CaRhSe3 (Cmcm), +2% biaxial strain in the (001) plane; DFT-HSE06; density of states within about 0.2 eV of the Fermi level 0.328 states/eV per atom
orthorhombic Cu3Ti (Pmmn, orthorhombic); BEEF-vdW; density of states within about 0.2 eV of the Fermi level 0.731 states/eV per atom